Simulation summary

At the DFT-r2SCAN level, O at a vacancy of Pd near Pd on Al's site in PdAl (space group P213) (remark: another form has nearly the same energy) shows an O offset from the closest perfect-lattice Pd site of 1.26 Å.